Calculated properties

Crystal; Space group; System; Method; Result; lab value
rhombohedral ZnCdSeTe (112̄0); R3m; 12.7 Å film; PBE+D4; computed Eg^dir 1.172 eV; -
zinc-blende InSb; F-43m; -; PBE+D3(BJ); computed energy band gap 0.00 eV; band gap = 0.18 eV (cubic, 300 K)